First-principles data

Fm-3m TiN(100) on R-3 BaSnF6(11-20) by r²SCAN+rVV10 -> shortest distance across 1.94 Å, interface dipole -1.56 eV
Pt(100) grown on BiOBr(001), lattice match 2 by r²SCAN+rVV10 -> shortest distance across 2.61 Å, interface dipole 1.03 eV